Simulation summary

At the transition-state theory with Eckart tunneling on PBE0-D3(BJ)//ωB97X-D3(BJ) level, gas-phase silyl group transfer between GeH₄ and SiH₂Cl₂ producing GeH₃SiHCl₂ and H₂ (remark: not checked against measurements) shows a base-10 logarithm of the limiting high-pressure rate constant k∞ in cm³ molecule⁻¹ s⁻¹ at 100 °C of -45.9, a base-10 logarithm of the limiting high-pressure rate constant k∞ in cm³ molecule⁻¹ s⁻¹ at 200 °C of -39.0, a base-10 logarithm of the limiting high-pressure rate constant k∞ in cm³ molecule⁻¹ s⁻¹ at 300 °C of -34.4 and a base-10 logarithm of the limiting high-pressure rate constant k∞ in cm³ molecule⁻¹ s⁻¹ at 400 °C of -31.1. At the PBEsol level, V_Y-mediated Mg_Y diffusion in C-type Y₂O₃ (path: the lowest for long-range travel, charge -4) (remark: the pair may not be bound; not checked against measurements) shows a migration energy barrier of 2.31 eV. According to optB88-vdW//rev-vdW-DF2, SiHF₃* → SiHF₂* + F* on Ir(100) (remark: the same calculation in rev-vdW-DF2 missed its lab check; the path may rise further; it probably has a faster way to split; only an estimate, as no saddle converged; a reactant or product has no intact minimum; further bonds break past the saddle) has an ETS relative to the gas-phase reactant of 0.04 eV. At the HSE06 level, an O vacancy with added S near the interface of amorphous HfO2 on amorphous InGaZnO4 (0.0 Å into the amorphous HfO2 from interface 1) (remark: one site in one model; the glass itself may hold the carrier; the defect moves or rebonds away from this site; includes a wider rearrangement of the stack; this method missed its lab check) shows a +6/+4 CTL referenced to the VBM of amorphous InGaZnO₄ of 2.29 eV and a +6/0 CTL referenced to the VBM of amorphous InGaZnO₄ of 2.28 eV. At the HSE06 on r²SCAN geometries level, an O atom (bonded to 2 In, 1 Ga and 1 Zn; 3.29 Å from the defect) at an O vacancy (charge 0; the missing O was bonded to 1 In, 2 Ga and 1 Zn; nearest metals In at 1.6 Å, Ga at 1.6 Å, Ga at 2.7 Å, Zn at 3.1 Å and Ga at 3.2 Å) in non-crystalline In–Ga–Zn oxide with [In]:[Ga]:[Zn] = 3:2:1 (remark: such values missed their lab check; a learned potential made the glass; the structure isn't a minimum in HSE06) shows a ¹⁷O QCC (C_Q) of 3.84 MHz. At the r²SCAN+rVV10 level, a free-standing wurtzite (P6_3mc) ZnO(0001) slab with 6 cation layers (2×2 in-plane supercell, A = 36 Å², 4 OH⁻ added to the positive termination and an equal number of H⁺ to the negative one) (remark: not checked against measurements; unsure, as the film's gap is nearly or fully closed in r2SCAN+rVV10; without spin, though a triplet is lower in r2SCAN+rVV10; includes the effect of the field from its faces' net charge) shows a slab energy in excess of the bulk crystal and free H₂O at 0 K, divided by the total area of both surfaces of 1.234 J/m² and an E_rel (refs. bulk P63mc WZ and free H₂O, 0 K) of 232.0 meV per cation. At the LAK on r²SCAN geometries level, an O atom (bonded to 2 In and 1 Ga; 2.42 Å from the defect) at interstitial H (charge -1; as H on metal; nearest metals Zn at 1.6 Å, In at 2.0 Å, In at 2.7 Å, Ga at 3.1 Å and In at 3.4 Å) in non-crystalline In–Ga–Zn oxide with [In]:[Ga]:[Zn] = 3:1:1 (remark: such values missed their lab check; a learned potential made the glass; usually not the lowest form at this charge) shows a ¹⁷O QCC (C_Q) of 5.20 MHz. According to r²SCAN+rVV10, W(CO)₆ on W(110) with one threefold-hollow O per two surface W atoms in a (2×1) arrangement (0.88 intact molecules per nm²) (remark: at best metastable, as a reacted form is lower in r2SCAN+rVV10) has a shortest bond length between an O atom of the adsorbate and an W atom of the surface of 2.08 Å, a shortest bond length between an C atom of the adsorbate and an W atom of the surface of 2.16 Å, a largest Δr(C–O) upon adsorption of 0.264 Å and a largest Δr(W–C) upon adsorption of 0.210 Å. According to rev-vdW-DF2, H adatom on Rh(211) precovered with 2.8 CH₂CHCH₂ per nm² (cell cross-section 1.07 nm^2) has an adsorbate net charge from Bader charge analysis of -0.15 e, an adsorbate-induced work function change of 0.00 eV and a maximum harmonic vibrational wavenumber of the adsorbate of 1117 1/cm. According to HSE06-D3(BJ)//r²SCAN+rVV10, the reaction HfI* + F* + SiI4(g) → HfI2* + SiFI3(g) at the added Hf atom (originally bonded to 6 F) on HfF₄(100) with one added HfF₄ unit (1.52 nm^2 surface supercell) (remark: not checked against measurements) has a ΔE_uptake of the ligand of -0.15 eV. According to harmonic transition-state theory on RPBE//rev-vdW-DF2, the Al(CH₃)₃* fragmentation step giving Al(CH₃)₂* + CH₃* on a RuAl(110) slab with an Al/Ru mixed termination (remark: further bonds break past the saddle) has a decadic logarithm of the forward rate coefficient in s⁻¹ at 200 °C of 11.2, a decadic logarithm of the forward rate coefficient in s⁻¹ at 300 °C of 11.4, a decadic logarithm of the forward rate coefficient in s⁻¹ at 400 °C of 11.5, a log₁₀(k_−1/s⁻¹), reverse step, per site with θ = 1 for each reacting adsorbate, T = 300 °C of 8.3 and a log10 of the reaction probability per incident gas molecule at 300 °C of -1.1. At the transition-state theory on r²SCAN+rVV10 level, the reaction In-O + H2 → In-H + H-O of one molecule with one In-O bond in amorphous phase of InGaZnO₄ (one representative 2.18 Å In–O bond, attacked In bonded to 5 O, leaving O bonded to 1 Ga, 1 Zn and 1 In at 114° and 126° to the bond) (remark: not checked against measurements; a learned potential made the glass; reducing the cations instead may be far more favourable; no tunnelling or back reaction) shows a lg A at 25 °C (prefactor A in s⁻¹, incl. ZPVE contribution) of 14.6, a lg A at 400 °C (prefactor A in s⁻¹, incl. ZPVE contribution) of 13.7 and a lg A at 900 °C (prefactor A in s⁻¹, incl. ZPVE contribution) of 13.4.